Simulation summary

Calculations on a (10$\bar{1}$0)-oriented surface of BiO$_{3}$Tl (R3c) with r2SCAN+rVV10 yield a semilocal EA of 4.11 eV and an ionization energy (IE) calculated with a semilocal XC functional of 5.90 eV.
With r2SCAN+rVV10, we obtain for the (100) surface of Co3O2F4 (P21/c) a semilocal EA of 6.10 eV and an ionization energy (IE) calculated with a semilocal XC functional of 6.53 eV.
With r2SCAN+rVV10, we obtain for the (110) surface of zinc-blende CdSe (F-43m) a semilocal EA of 4.94 eV and an ionization energy (IE) calculated with a semilocal XC functional of 5.96 eV. Experimentally, CdSe (wurtzite, P63mc) has an electron affinity of 4.95 eV (300 K) and an ionisation energy of 6.62 eV ((110) face, photothreshold).
Calculations on a (11$\bar{2}$0)-oriented surface of CaO$_{5}$Zn$_{4}$ (P3m1) with r2SCAN+rVV10 yield a semilocal EA of 3.70 eV and an ionization energy (IE) calculated with a semilocal XC functional of 4.51 eV.
Calculations on a (110)-oriented surface of GeMgP$_{2}$ (I$\bar{4}$2d) with r2SCAN+rVV10 (remark: about 0.3 eV less on a face of like energy) yield a semilocal EA of 3.84 eV and an ionization energy (IE) calculated with a semilocal XC functional of 5.52 eV.
Calculations on a (111)-oriented surface of LaO$_{6}$Y$_{3}$ (Ia$\bar{3}$) with r2SCAN+rVV10 yield a semilocal EA of 1.31 eV and an ionization energy (IE) calculated with a semilocal XC functional of 5.78 eV.
With r2SCAN+rVV10, we obtain for a (010)-oriented surface of BrO$_{3}$SeTb (Pnma) (remark: 4f levels left out) a semilocal EA of 2.88 eV and an ionization energy (IE) calculated with a semilocal XC functional of 7.47 eV.
With r2SCAN+rVV10, we obtain for a (311)-oriented surface of O$_{8}$P$_{2}$SrTi (C2/c) a semilocal EA of 5.01 eV and an ionization energy (IE) calculated with a semilocal XC functional of 8.25 eV.